r2SCAN+D3(BJ) gives TaNb2Se6H3 (space group No. 8) a bulk modulus of 54 GPa.
MEAM (force field) gives Mn4Fe4Co (space group I4/mmm) a bulk modulus of 161 GPa.
DFT-r2SCAN gives Cs2Ga2P2O (space group No. 12) a bulk modulus of 34 GPa.
DFT-PBEsol predicts that double perovskite Ba2ScTaO6 (space group No. 225) has a bulk modulus of 163 GPa.
MACE-MPA-0 (machine-learned potential) predicts that VHf2NbC4 (space group C2/m) has a bulk modulus of 282 GPa.
DFT-PBEsol predicts that LaSc2AlO6 (space group No. 146) has a bulk modulus of 176 GPa.
DFT-PBEsol predicts that YGe2TaO8 (space group No. 119) has a bulk modulus of 199 GPa.
DFT-PBEsol predicts that Al6AsSb5 (space group C2) has a bulk modulus of 56 GPa.
DFT-PBEsol gives MgNb2Ir2 (space group No. 127) a bulk modulus of 202 GPa.
Stillinger-Weber (force field) predicts that CdZn4Se4Te (space group Imm2) has a bulk modulus of 65 GPa.
DFT-PBEsol predicts that PdPtAg2O4 (space group No. 10) has a bulk modulus of 140 GPa.
Stillinger-Weber (force field) predicts that Cd2Zn3TeSSe3 (space group No. 6) has a bulk modulus of 65 GPa.
PET-OMat-S (machine-learned potential) predicts that LaYGa2 (space group No. 123) has a bulk modulus of 58 GPa.
MACE-MPA-0 (machine-learned potential) predicts that CaRuO3 (space group No. 182) has a bulk modulus of 107 GPa.
DFT-PBEsol gives PdCu19 (space group No. 123) a bulk modulus of 171 GPa.
DFT-PBEsol predicts that CsLuTe2 (space group R-3m) has a bulk modulus of 31 GPa.